First-principles data

At the r2SCAN+U level, triclinic BaYCo2O5 in No. 1 shows an electronic DOS at the Fermi energy of 0.066 per eV per atom. According to r2SCAN meta-GGA, CaIrGe in P4/nmm has an electronic DOS at the Fermi energy of 0.51 per eV per atom. According to r2SCAN meta-GGA, Sc5Mg4Zn in P4/mmm has an electronic DOS at the Fermi energy of 0.90 per eV per atom. At the r2SCAN meta-GGA level, La2Co2SiC in Immm shows an electronic DOS at the Fermi energy of 0.56 per eV per atom. At the r2SCAN meta-GGA level, hexagonal BaNiCuSi in No. 187 shows an electronic DOS at the Fermi energy of 0.54 per eV per atom. According to r2SCAN meta-GGA, Zr4C3N in Pm-3m has an electronic DOS at the Fermi energy of 0.19 per eV per atom. At the r2SCAN meta-GGA level, monoclinic Hf2RhGa2 in No. 12 shows an electronic DOS at the Fermi energy of 0.47 per eV per atom. According to r2SCAN meta-GGA, monoclinic Sr6Pd3Ag in No. 11 has an electronic DOS at the Fermi energy of 0.47 per eV per atom. According to r2SCAN meta-GGA, Pt2AuGa in P4/mmm has an electronic DOS at the Fermi energy of 0.23 per eV per atom. At the r2SCAN meta-GGA level, tetragonal Sr2Rh4PdSb3 in No. 115 shows an electronic DOS at the Fermi energy of 0.79 per eV per atom. At the r2SCAN meta-GGA level, orthorhombic ZrCr2 in No. 63 shows an electronic DOS at the Fermi energy of 0.75 per eV per atom. According to r2SCAN meta-GGA, cubic CaYCuAg in No. 216 has an electronic DOS at the Fermi energy of 0.76 per eV per atom.